Computed values

MgZnO2 (P4/mmm), +2% uniaxial strain along [100], other dimensions held by PET-OMAD-S (machine-learned potential) => lowest q = 0 optical phonon frequency ν_opt (minus sign if imaginary) 175.0 1/cm
β-NaFeO2-type magnesium silicon nitride, biaxially strained by +1.6% in the (001) plane by PET-OMat-S (machine-learned potential) => E_strain 6.525 meV/atom, average in-plane stress (tensile positive) 5.869 GPa
hexagonal CdSiN₂ (P6̄m2), with the lattice vectors of HgSiN₂ by r²SCAN+D3(BJ) => D(E) averaged from about 0.2 eV below to about 0.2 eV above E_F 0.472 states/eV per atom, ⟨v_F⟩ 3.818 10⁵ m/s
trigonal ordered In₀.₅Al₀.₅Sb (P3m1) by GW (G0W0 from PBE) => calculated band gap E_g 1.01 eV
monoclinic ordered Sn₀.₂₅Ge₀.₇₅O₂ (P2), +2% uniaxial deformation along [001] by optB88-vdW => cell volume per atom 10.4 Å³ per atom
SnSi2O6 (C222) by LDA (remark: doubtful) => harmonic mean of the directional hole effective masses 1.933 m_e
TaRuCoAl (P4mm), +0.75% biaxial strain in the (001) plane by PBEsol => lowest q = 0 optical phonon frequency ν_opt (minus sign if imaginary) 139.0 1/cm
MgZnSe2 (R-3m), +2% uniaxial strain along [0001] by PBEsol => lowest q = 0 optical phonon frequency ν_opt (minus sign if imaginary) 55.69 1/cm
tetragonal SnPbF₂Cl₂ (P4mm) by LDA => harmonic mean of the directional hole effective masses 1.062 m_e
rhombohedral MnCdSe₂ (R3m) by rSCAN (remark: not the ground state) => total magnetic moment per atom 1.25 Bohr magnetons per atom
trigonal ordered In₀.₅Al₀.₅N (P3m1), +1.5% uniaxial deformation along [0001] by PBEsol => E_strain 2.529 meV/atom, applied uniaxial stress (σ > 0 for tension) 4.304 GPa
orthorhombic NbTiSi₂ (Pmmm), [010] axis strained by +3%, remaining dimensions unchanged by PBEsol => D(E) averaged from about 0.2 eV below to about 0.2 eV above E_F 0.614 states/eV per atom, ⟨v_F⟩ 4.461 10⁵ m/s
trigonal AlAuSe₂ (P3m1) by MACE-MPA-0 (machine-learned potential) => elastic tensor component C44 6.70 GPa, Poisson's ratio (Hill) 0.426, polycrystalline longitudinal sound velocity 3.034 km s⁻¹, v_t (polycrystal) 1.087 km s⁻¹, Debye characteristic temperature from elastic data 124.9 K
orthorhombic YLi₂Te₂F (Cmmm) by PBE => enthalpy of formation -1.70 eV atom⁻¹
ordered MoSe₀.₅S₁.₅, 2D sheet, -2.4% uniaxial strain along the shortest lattice vector by HSE06@PBE => calculated lowest direct band-gap energy E_dir 2.307 eV
rhombohedral ordered Mg₀.₅Zn₀.₅TiO₃ (R3), biaxially strained by +1% in the (0001) plane by PET-MAD-S 1.6 (machine-learned potential) => E_strain 2.531 meV/atom, average in-plane stress (tensile positive) 3.915 GPa
monoclinic NiNbHf₂Si₄ (Pm) by PET-OMat-S (machine-learned potential) => VRH shear modulus G 53.33 GPa, E_Hill 140.2 GPa, Poisson's ratio (Hill) 0.315, polycrystalline longitudinal sound velocity 4.946 km s⁻¹, v_t (polycrystal) 2.572 km s⁻¹, Debye characteristic temperature from elastic data 340.1 K
NiPO₃, 2D sheet, with the lattice vectors of TiPO₃ by r2SCAN => total magnetic moment per atom 0.40 Bohr magnetons per atom
orthorhombic MoSeTe (Pmmn) by LDA (remark: doubtful: it includes the strain energy of another functional's geometry) => enthalpy of formation -0.49 eV atom⁻¹
orthorhombic NiPtFe₂ (Pmmm), with the lattice vectors of Fe₂PtPd by PW91 => D(E) averaged from about 0.2 eV below to about 0.2 eV above E_F 0.700 states/eV per atom, ⟨v_F⟩ 4.103 10⁵ m/s, spin polarization around the Fermi energy -54.80 %, largest local spin magnetic moment μ_spin 2.905 Bohr magnetons
rhombohedral In₂AuCoLi₄ (R3m) by PBEsol => crystallographic density D_x 6.907 g/cm3, mean nearest-neighbour distance 2.641 Å, a 4.426 Å, unit-cell edge length c 21.82 Å, average of the 14 shortest interatomic distances from the Au site 2.918 Å
TiSiC2 (Cm) by PBEsol => CBM effective mass 0.37 m_e
NaSbTe2 (P4/mmm) by r2SCAN => enthalpy of formation -0.43 eV atom⁻¹
orthorhombic AlIn₂As₃ (C222) by PBEsol => cell volume per atom 26.2 Å³ per atom